DFT results

A sheet of cadmium iodide (CdI₂) (-1.5% in-plane biaxial strain) was studied in SevenNet-0 (machine-learned potential) (remark: without LO-TO splitting), where its top optical phonon equals 122 cm-1. Within SevenNet-l3i5 (machine-learned potential), lutetium bismuth gallium oxide (LuBiGa₂O₆) (space group No. 164) (remark: without LO-TO splitting) is found to have a top optical phonon of 662 cm-1.